First-principles data

Compound, Symmetry, System, Functional, Remark, WF [eV]
intermetallic CoFe, Pm-3m, "(110) slab, d_slab = 7.7 Å", DFT-PBEsol, "doubtful: the cells may differ in a second way, such as a distortion that only some of them made, so their differences needn't come from the stated change", 4.96
intermetallic PdNi, -, "(110) thin film, film thickness ~9 Å, {100}-oriented with respect to the parent cubic axes", DFT-PBEsol, -, 5.09
marcasite-type osmium diantimonide, -, "(100) slab, d_slab = 14.9 Å", DFT (LDA), -, 4.63
Ge1 Si1 Ti2, P-6m2, "(010) slab, d_slab = 7.0 Å", DFT-r2SCAN, -, 3.42
cobalt nickel boride (CoNiB2), Amm2, "(010) slab, d_slab = 4.3 Å", DFT-PBEsol, -, 4.93
Br1 Co1 S1, Pmmn, "nanosheet, 1 ML", WC+SOC, -, 5.66
NaCl-type tin antimonide, -, "(110) slab, d_slab = 4.3 Å", DFT-PBEsol, -, 4.75
C1 Cr1 S1, Pmn21, "(100) slab, d_slab = 7.2 Å", DFT (LDA), doubtful: the cell's symmetry or starting geometry may have kept it from a lower structure, 4.73
titanium niobium nitride (TiNbN2), P3m1, "(11-20) slab, d_slab = 9.6 Å", DFT-PBEsol, -, 3.18
S2 Ta1 Te2 W1, Cm, "nanosheet, 2 monolayers", rev-vdW-DF2, doubtful, 5.72
titanium(II) selenide, -, "(001) thin film, thickness of about 9 Å, with substitution of the outermost Se by B", DFT-PBE, -, 4.22
Ge1 Mo1 Si1, I4mm, "(110) slab, d_slab = 6.9 Å", DFT-PBE, -, 4.22